Computed values

Within r²SCAN, the ($\mathrm{Ge_{Ga}}$ + $\mathrm{Cd_{Ga}}$) complex in α-GaN (charge state 0) is found to have a Bader partial charge q on one nitrogen atom lying 1.2 Å from the defect center of -1.59 e, a N Bader charge averaged over 2 atoms located 2.5 Å from the center of the defect of -1.61 e, a N Bader charge averaged over 2 atoms located 2.7 Å from the center of the defect of -1.59 e, a Bader partial charge q on one gallium atom lying 2.8 Å from the defect center of 1.62 e, a Bader partial charge q on one nitrogen atom lying 3.4 Å from the defect center of -1.61 e and a Bader partial charge q on one nitrogen atom lying 3.6 Å from the defect center of -1.58 e. Within r2SCAN on r2SCAN+rVV10 geometries, a surface N atom (bonded to 2 Al, and to C of the adsorbate; 0.1 Å above the adsorbate-free surface's top heavy atom) beside intact adsorbed Mo(CO)6 on bare AlN(10-10) (coverage 1.08 per nm²) (remark: a bond of the surface opens) is found to have a ground-state partial charge on N from Bader analysis of -1.92 e and a Bader charge of N with the core hole (hole charge included) of -1.54 e.